Computed values

compound	space group	system	functional	remark	result
reaction of H3O⁺(aq) with the low-k SiOCH model cluster Si(CH3)(OH)2-OSiH3 that hydrolyzes the Si–O bond	-	4 further explicit waters, etchant at 1 mol/L, associative path	PBE0-D3(BJ)/SMD//B3LYP-D4	this method missed its lab check; in ωB97M-V/SMD it lies below a neighboring minimum, so is no barrier from that side; probably too high, as the hydronium must stay beside the bond	Gibbs free energy of the first transition state (Si-O bond formation and 2 H transfers) relative to the separated reactants at 25 °C 77.2 kJ/mol
GaF3(01-12) at its sixfold site	-	reaction Ga(C2H5)* + 2 F* → Ga vacancy + GaF2(C2H5)(g) at a top Ga atom (originally bonded to 6 F), 2.01 nm² cell	RPBE//r2SCAN+rVV10	not checked against measurements; a state may be metastable	desorption energy of the volatile etch product 1.63 eV
AlAs	F-43m, No. 216	recoiling As atom, bonded to 4 Al, 144-atom cell at 0 K, kicked along [0.75 0.4 1], 54° from pointing at a bonded neighbour, on a line that passes 1.4 Å from the As atom 3.8 Å ahead, one trajectory after a recoil of 17.2 eV	r2SCAN molecular dynamics	-	potential energy relative to the perfect crystal at 674.3 fs 11.07 eV
breaking of the Si-O bond in a cluster model of SiGe, SiH(GeH3)2-OH, on reaction with H3PO4 in the aqueous phase	-	3 further explicit waters, etchant at 1 mol/L, direct path with no adduct	ωB97M-V/SMD//B3LYP-D4	this method missed its lab check	G(reactant complex) − G(separated reactants) at 25 °C 17.1 kJ/mol; ΔG(TS) relative to separated reactants (Si–O formation, Si–O scission, H transfer, 25 °C) 56.8 kJ/mol; Gibbs free energy of the product complex relative to the separated reactants at 25 °C 7.0 kJ/mol
monoclinic HfO2	P21/c	Ca on Hf's site next to Zr on Hf's site, charge -1, spin 1/2, about C1 symmetry, nucleus: Zr with 7 O at 1.95 to 2.30 Å, part of the defect, 3.83 Å from the atom with the most spin	DD-PBE0 on HSE06 geometries	this charge is never the stable one	N↑ − N↓ in the atom's Voronoi cell 0.000 electrons
MgO	-	N(O)-N(O) associate, charge +3, spin 1/2, about C2v symmetry, nucleus: O with 6 Mg at 2.09 to 2.12 Å, 2.83 Å from the atom with the most spin	HSE	-	oxygen-17 hyperfine interaction tensor eigenvalue closest to zero 0.50 MHz; ¹⁷O A-tensor eigenvalue of intermediate magnitude 0.70 MHz; largest-magnitude principal value of the ¹⁷O hyperfine tensor 0.93 MHz; A_iso^core(¹⁷O) -0.09 MHz
gaseous YCp(SH)	-	name: (cyclopentadienyl)(sulfanyl)yttrium	ωB97M-V//ωB97X-D3(BJ)	not checked against measurements	electron affinity E(optimized neutral) − E(optimized anion) 0.86 eV
hydroxylated (-111) surface of monoclinic ZrO2 with 4.5 bridging OH groups per nm²	-	N atom (in C12H33HfN4; bonded to 2 C and Hf; one of 2 alike) of reacted Hf(NEtMe)4 (turned into C12H33HfN4 (with H from the slab, on O and Zr)), coverage 0.75 per nm²	r2SCAN ΔSCF on r2SCAN+rVV10 geometries	not checked against measurements; other products may be lower	N 1s core-level shift in the initial-state approximation, referenced to N bonded to 2 C and one Hf in the free Hf(NEtMe)4 molecule 0.38 eV
initially bare rutile GeO2(110), after adsorbing 3.7 HF per nm²	-	removal of one surface atom as GeF4(g), 1.07 nm² cell	r2SCAN+rVV10	not checked against measurements; an upper bound; sensitive to the slab's thickness	ΔE_removal at the most favorable site found, with any ligands drawn from the surface 6.23 eV
cubic rocksalt (B1) GaN with zinc and tin substituting 12.5% and 12.5% of the cations, respectively	-	stress-free, one quasi-random Ga36Zn6Sn6N48 cell	r2SCAN+rVV10	-	effective CN of N 5.9; average bond length lav of N 2.131 Å
product complex of the gas-phase protolysis ScCp2Cl + HBr → ScCp2Br + HCl	-	singlet	ωB97M-V//ωB97X-D3(BJ)	not checked against measurements	relative enthalpy ΔH at 298 K (isolated reactants taken as zero) -44.9 kJ/mol
gallium zinc oxide (amorphous, 5 Ga per 1 Zn)	-	O atom (bonded to 2 Ga and 1 Zn; 3.14 Å from the defect) at interstitial H (charge +1; as a hydroxyl; nearest metals Ga at 2.4 Å, Ga at 2.4 Å, Ga at 2.8 Å, Zn at 2.9 Å and Ga at 3.0 Å)	r²SCAN	such values missed their lab check; a learned potential made the glass	¹⁷O QCC (C_Q) 5.44 MHz; asymmetry parameter of the nuclear quadrupole interaction 0.44
TiSi2(001) (Strukturbericht C54, clean surface)	-	Zr atom (in C9H17N2Zr; bonded to 2 N and 5 C, and to 2 Si and Ti of the surface) of reacted ZrCp(NMe2)3 (split into C9H17N2Zr (on Si and Ti) and C2H6N (on Ti)), coverage 0.64 per nm²	PBEsol ΔSCF on r2SCAN+rVV10 geometries	not checked against measurements; the thin slab distorts; the surface is metastable, as it has a lower form; other products may be lower; less sure for a transition metal in a compound	core-level Zr 3d5/2 binding-energy shift (relative to Zr bonded to 3 N and 5 C in gaseous ZrCp(NMe2)3, after adding the adsorbate-free surface's work function) -1.42 eV
bare Pd(111)	-	C atom (bonded to O and Mo, and to 2 Pd of the surface) of intact adsorbed Mo(CO)6, coverage 0.95 per nm²	RPBE ΔSCF on r2SCAN+rVV10 geometries	not checked against measurements; at best metastable, as a reacted form is lower	C 1s core-level shift (work function of the adsorbate-free surface added) with respect to C bound to O and Mo in gaseous molybdenum hexacarbonyl -2.58 eV
adsorbed AlH2(acac) on the mixed Al/Ru-terminated RuAl(110) surface	-	acac: acetylacetonate	detailed balance with unit sticking on r2SCAN+rVV10//rev-vdW-DF2	the same calculation in rev-vdW-DF2 missed its lab check on binding energies; the slab's lower magnetic state isn't used	log10 of the thermal desorption rate constant k_des in s⁻¹ at 200 °C -26.7; log10 of the thermal desorption rate constant k_des in s⁻¹ at 300 °C -19.0; log10 of the thermal desorption rate constant k_des in s⁻¹ at 400 °C -13.6
beta-Ga2O3	-	P(O) defect, on the O site with 3 Ga neighbours at a mean 1.91 Å, net spin 1 μB at charge +2 and 0 μB at charge +1, in a metastable form at charge +1	HSE	one charge is never the lowest (negative U); the host also self-traps holes; such energies were too low in their lab check	vertical optical emission energy, defect to valence band, charge +1 before capture 0.99 eV; E_opt (vertical), hole photoionization to the valence band from charge +2 3.32 eV
Rh	Fm-3m	Cl-O pair (Cl on Rh's site and interstitial O), 108-site supercell, 4.24 Å apart, sharing 1 host neighbour, O beside 4 Rh	RPBE on rescaled r2SCAN geometries	not checked against measurements; the interaction reaches far, so further shells and periodic images may matter	binding energy Eb (positive values indicate an attractive interaction) 0.096 eV
rutile SnO2	P42/mnm, No. 136	N(O) defect, net spin 1 μB at charge +4 and 2 μB at charge +3, in a metastable form at charge +3	DD-r2SCAN	it has rearranged away from the named sites; the same atoms are lower as another defect; one charge is never the lowest (negative U); such values missed their lab check	Franck–Condon shift dFC in charge state +4, from the geometry of charge state +3 1.09 eV; S (q = +4, from the q = +3 geometry) 36; energy of the effective phonon mode at charge +4, 1D configuration coordinate for the +4/+3 transition 25 meV; energy of the effective phonon mode at charge +3, 1D configuration coordinate for the +4/+3 transition 22 meV; emission FWHM at 0 K for hole capture in charge state +3 0.51 eV
diamond(111) with 1 ML of H (one on each surface C atom)	-	band of the symmetric C-H stretch of CH3 bonded to N (6 modes per cell) at the reacting site after the step C-H* + Hf(NMe2)4 → C-Hf(NMe2)3* + HNMe2, 0.9 nm² cell	r2SCAN+rVV10	not checked against measurements; the product may have lower forms	integrated IR absorption intensity per cell, polarised along the surface normal 17 km/mol
transition state for gas-phase ligand exchange between ZrH2Cl2 and SiH4 to give ZrH3Cl and SiH3Cl	-	singlet path	ωB97X-D3(BJ)	-	Zr-Cl distance (breaking bond) 2.57 Å; Zr–Cl Mayer BO (bond being broken) 0.51; Si-H distance (breaking bond) 1.65 Å; Si–H Mayer BO (bond being broken) 0.52; Zr···H separation in the nascent bond 1.96 Å; Mayer bond order (MBO) of the Zr–H bond being formed 0.40
rupture of the Si–N linkage upon H2F3⁻ attack on Si(NH2)2(OH)–N(SiH3)2 (a molecular model of silicon nitride) in aqueous media	-	3 further explicit waters, etchant at 1 mol/L, associative path	PBE0-D3(BJ)/SMD//B3LYP-D4	this method missed its lab check; the change with temperature is unreliable; probably overstates the barrier, as another protonated group would leave first; ωB97M-V's Si-N barriers are far below those from measured etch rates	log10 of the Eyring rate constant per bond (s⁻¹) at 80 °C and 1 M etchant 1.4
an interstitial O2 molecule in amorphous Ga-Zn oxide (Ga:Zn = 2:1)	-	at a site beside a void where it rests at charge 0 as a triplet O2 molecule, with O bonded to no metal, and O bonded to no metal, Fermi level at the conduction band minimum, against O2 gas	HISS	a learned potential made the glass; not checked against measurements, and a related check on crystals missed; without dispersion; one site in one model	energy required to form the defect in charge state 0 0.69 eV; energy required to form the defect in charge state -1 -0.68 eV; energy required to form the defect in charge state -2 -2.22 eV
otherwise H-saturated Si(001)(2×1) containing rebonded SB steps	-	reaction SiH3CH3(g) → SiH3* + CH3* (dissociative adsorption) at the two atoms of the upper terrace's last dimer (bare Si and bare Si), 4.73 nm² cell	r2SCAN+rVV10	a bare dimer is flat rather than buckled in some state	zero-point vibrational contribution to the activation energy out of the adsorbed precursor state -0.06 eV; ΔZPE of the transition state relative to the separated reactants -0.04 eV; ΔE_ZPE of adsorption, prior to reaction 0.02 eV; ZPE correction to the reaction energy, separated reactants → product 0.03 eV
bare (111)-oriented iridium surface	-	C atom (bonded to O and 3 C) of intact adsorbed tBuOH, coverage 0.98 per nm²	PBEsol ΔSCF on r2SCAN+rVV10 geometries	its lab check passed, but had no case like this	C 1s core-level binding energy relative to EF (calibrated against one experimental peak) 286.43 eV
α-cristobalite SiO2(101) surface with 4.9 single silanol groups per nm²	-	band of the bend of OH bonded to Hf (mixed with the torsion of OH bonded to Si; the higher in wavenumber of 2 such; one mode per cell) at the reacting site after the step O-Hf(C5H5)(OH)2* + H2O → O-Hf(OH)3* + CpH (earlier: HfCp(NMe2)3 binds at O-H and loses NMe2 as HNMe2, then H2O replaces the grafted group's NMe2 with OH, releasing HNMe2 (twice)), 1.6 nm² cell	r2SCAN+rVV10	such values missed their lab check in r2SCAN+rVV10; the product may have lower forms; less sure, as it couples to atoms that were held	harmonic wavenumber 649 cm⁻¹; harmonic freq. (deuterated, H → D) 481 cm⁻¹
single-layer α-In2Se3-structured In2S2Se with atomic planes S/In/S/In/Se from the bottom up	-	the polar form is the one with its fourfold metal below, lowest form kept from a search in a 3×1 cell, on the polar form's lattice, space group P1	r2SCAN+rVV10	not checked against measurements; only roughly relaxed, and may have returned to the polar or another known form	total energy referenced to the polar state -9.00 meV per 5-atom cell; magnitude of the potential step across it 0.02 V; geometric thickness (between the outermost planes of atomic centers) 6.25 Å
the intermediate in the aqueous oxidation of the Ge-Si bond of GeH(SiH3)(OH)-SiH3 (a cluster model of SiGe) by peracetic acid with HF	-	3 further explicit waters, etchant at 1 mol/L, its parts already together, multistep oxidation; at this point: with the bond whole	B3LYP-D4/C-PCM	-	Ge–Si(leaving group) distance 2.415 Å
Si2N2O	Cmc21	O on N's site, net spin 0 μB at charge -1 and 1 μB at charge -2, in a metastable form at charge -1	HSE06 + one-dimensional multiphonon theory	one charge is never the lowest (negative U); such values missed their lab check badly, and real capture can be far faster	direct NMP electron capture cross section, 300 K, charge state -1 4.7e-22 cm²; direct NMP electron capture cross section, 450 K, charge state -1 2.3e-20 cm²; nonradiative electron capture coefficient at 300 K, direct multiphonon emission, for a center initially in charge state -1 8.2e-15 cm³/s; local Arrhenius activation energy of the electron-capture cross-section σn at about 300 K, trap charge -1 before capture 0.28 eV
indium gallium oxide (amorphous, 1 In per 5 Ga)	-	O atom (bonded to 3 Ga; 3.32 Å from the defect) at an O vacancy (charge 0; the missing O was bonded to 2 In and 2 Ga; nearest metals Ga at 1.0 Å, Ga at 2.2 Å, In at 2.2 Å, In at 2.8 Å and Ga at 3.2 Å)	HSE06 on r2SCAN geometries	such values missed their lab check; a learned potential made the glass	¹⁷O QCC (C_Q) 6.17 MHz
Fe_6/AlN(10-10) (clean surface)	-	lowest form found, unreacted with the surface	rev-vdW-DF2	the same calculation in r2SCAN+rVV10 missed its lab check; a larger cell may hold a lower, longer shape; the flat form isn't level	average adatom–adatom binding energy per atom of the cluster, isolated-adatom reference (positive = attractive) 1.16 eV; dissociation energy for loss of one atom as an isolated adatom 1.24 eV; ΔE per atom relative to bulk metal 1.33 eV; binding energy per atom relative to free atoms (positive = bound) 3.70 eV; E_4 + E_2 − EN (adsorbed clusters, N the total number of atoms) 1.51 eV; E_3 + E_3 − EN (adsorbed clusters, N the total number of atoms) 1.96 eV
loss of one F atom from adsorbed CF3 to the Pt(111) surface, leaving CF2* and F*	-	-	RPBE//rev-vdW-DF2	not checked against measurements	ΔE_rxn (species adsorbed separately) 0.75 eV
polar orthorhombic (Pca21) Hf0.5Zr0.5O2 with Be on 3.12% of the cation sites and compensating vacancies on 1.56% of the O sites	-	(111) film at 0% biaxial strain, one quasi-random Zr16Hf15BeO63 cell, uniform polarization reversal with oxygen crossing the cation planes, through Pbcm	GGA-PBEsol	not checked against measurements	ΔEsw (switching barrier) 147.0 meV per formula unit; energy difference between the reversed and initial states at fixed dopant positions 0.8 meV per formula unit; Ps along c (ΔP/2) 71.0 μC/cm²